Computed values

At the r²SCAN level, LuTe2 (Pnnm) shows a net magnetic moment of 0.0 μB per atom. According to r²SCAN, TeSeO4 (Pmc21) has a net magnetic moment of 0.0 μB per atom. At the r²SCAN level, Sr2Ca3Si2N6 (C2/c) shows a net magnetic moment of 0.0 μB per atom. At the r²SCAN level, Sn2Er2O7 pyrochlore (remark: 4f moments left out) shows a net magnetic moment of 0.0 μB per atom. According to r²SCAN, PdCo35Y12B24 (Cmmm) (remark: the magnetic order is undecided) has a net magnetic moment of 0.0 μB per atom. At the r²SCAN+rVV10 level, orthorhombic inverse perovskite Sr3SiO shows a net magnetic moment of 0.0 μB per atom. At the r²SCAN+rVV10 level, Sn2Nb2O7 (Fd-3m) shows a net magnetic moment of 0.0 μB per atom. At the r²SCAN+rVV10 level, TiCu2RbCsO4 (Ima2) shows a net magnetic moment of 0.0 μB per atom. At the r²SCAN level, InAg2Th (Fm-3m) shows a net magnetic moment of 0.0 μB per atom. At the r²SCAN level, Zr11PdAu3C10 (P-3) shows a net magnetic moment of 0.0 μB per atom. At the r²SCAN level, Ba6Zn6Ge6O25 (P1) shows a net magnetic moment of 0.0 μB per atom. At the r²SCAN level, Ta4PtZn2 (I4/mmm) shows a net magnetic moment of 0.0 μB per atom. At the r²SCAN level, Pa3CsO2N4 (P-3m1) shows a net magnetic moment of 0.0 μB per atom. At the HSE06 level, Cd2S2O4 (I-42d) shows a net magnetic moment of 0.0 μB per atom. At the r²SCAN level, Al2MgAs2 (P63/mmc) shows a net magnetic moment of 0.0 μB per atom. According to r²SCAN, ScHfMo3C5 (Pmn21) has a net magnetic moment of 0.0 μB per atom. At the r²SCAN level, Ga2AlP3 (Cc) shows a net magnetic moment of 0.0 μB per atom. According to r²SCAN, Mo3Na2S4 (P-1) has a net magnetic moment of 0.0 μB per atom. At the r²SCAN level, GaLu3N (Pm-3m) shows a net magnetic moment of 0.0 μB per atom. At the r²SCAN level, NbHfC2 (P4/nmm) shows a net magnetic moment of 0.0 μB per atom. At the r²SCAN level, WTiBi2O8 (P2221) shows a net magnetic moment of 0.0 μB per atom. At the r²SCAN level, Pd4In3Sb5 (P-43m) shows a net magnetic moment of 0.0 μB per atom. According to r²SCAN, Ta5Co2O14 (P42/mnm) (remark: the magnetic order is undecided) has a net magnetic moment of 0.2 μB per atom. At the r²SCAN level, La5N4H (C2/m) shows a net magnetic moment of 0.0 μB per atom.